Crystal; Symmetry; Case; Functional; Remark; CBM effective mass [m_0]
Ti₂SrPbO₆; P4mm; -; r²SCAN; doubtful; 0.75
GaSr₂SbO₆; Fm-3m; +2% biaxial strain parallel to (110); rSCAN; -; 0.21
Zr₂CaBaO₆; I-42m; constrained to the BaSrZr₂O₆ lattice; SCAN; -; 0.91
GeSi5N8; Pm; -; PBE; -; 0.46
AgLiTa2O6; R3; -; optB88-vdW; -; 0.86
GaIn₄As₅; Imm2; constrained to the In₄GaP₅ lattice; PBEsol; doubtful: the gap is so narrow that the bands may be inverted; 0.02
KNa₂S₃; Amm2; +2.25% axial strain in the [100] direction; GLLB-SC; doubtful; 0.57
AgLiClBr; P3m1; -; PBE; -; 0.35